DFT results

Q: What does r²SCAN give for an O atom (bonded to 1 In, 1 Ga and 2 Zn; 3.05 Å from the defect) at an O vacancy (charge 0; the missing O was bonded to 1 In and 2 Ga; nearest metals In at 1.6 Å, Ga at 1.6 Å, Ga at 2.5 Å, Ga at 3.3 Å and Ga at 3.6 Å) in reduced-density amorphous InGaZnO4 (ρ = 4.75 g cm⁻³) (remark: such values missed their lab check; a learned potential made the glass; includes a lasting rearrangement of the glass)?
A: The nuclear quadrupole coupling constant C_Q of ¹⁷O is 2.64 MHz and the quadrupolar asymmetry is 0.70.